Calculated properties

crystal  system  theory  e²qQ/h for ¹¹B [MHz]  N↑ − N↓ in the atom's Voronoi cell [electrons]
c-boron nitride  titanium at the boron position, charge -1, spin 1, about Td symmetry, nucleus: B with 4 N at 1.56 to 1.57 Å, 4.42 Å from the atom with the most spin, mean of 24 alike  r2SCAN on HSE06 geometries  -0.07  0.002